{"compound": "Ga2Al2In3SbAs6", "space_group": "Cm", "method": "SevenNet-l3i5 (machine-learned potential)", "highest Gamma-point phonon wavenumber of the calculated cell [1/cm]": 315.6, "ΔH_mix relative to In3Ga4SbAs6 (Cm) and In3Al4SbAs6 (Cm) [meV atom⁻¹]": -5.122}
{"compound": "sodium lithium copper sulfide (Na3LiCu4S4)", "space_group": "C2/m", "method": "r2SCAN+D3(BJ)", "conduction-band effective mass [m_e]": 0.19}